Computed values

Within r²SCAN, the (110) surface of BaTcO3 (space group Pm-3m) is found to have a surface energy σ of 1.49 J/m^2.
the Tl2Sb4S (0001) surface (space group P-3m1, trigonal) was studied in r2SCAN+rVV10, where its surface energy σ equals 0.20 J/m^2.